First-principles data

Within PBEsol on HSE06 geometries, titanium on the hafnium site next to fluorine on the oxygen site in polar orthorhombic HfO2 in Pca2_1 (charge +2, spin 1/2, on the O site with 3 Hf at a mean 2.10 Å, about C1 symmetry, nucleus: Hf with 7 O at 2.02 to 2.33 Å, 2.33 Å from the atom with the most spin) (remark: hardly checked against measurements for such a metal; the electron may be partly the host's own; the isotropic part lacks core polarization) is found to have a ¹⁷⁷Hf isotropic hyperfine parameter a_iso of -6.03 MHz and a dipolar ¹⁷⁷Hf hyperfine coupling constant T (A∥ = a_iso + 2T) of 0.50 MHz. Lanthanum on the hafnium site next to fluorine on the oxygen site in ordered Hf0.5Zr0.5O2 in Pc (polar orthorhombic phase, Hf and Zr in alternate (001) planes, charge +1, spin 1/2, on the O site with 1 Hf and 2 Zr at a mean 2.11 Å, about C1 symmetry, nucleus: Hf with 7 O at 2.02 to 2.27 Å, 2.1 Å from the atom with the most spin) was studied in DD-PBE0 on HSE06 geometries (remark: a lower, rearranged state exists; the isotropic part lacks core polarization), where its ¹⁷⁷Hf isotropic hyperfine parameter a_iso equals -24.2 MHz and its dipolar ¹⁷⁷Hf hyperfine coupling constant T (A∥ = a_iso + 2T) equals -0.81 MHz.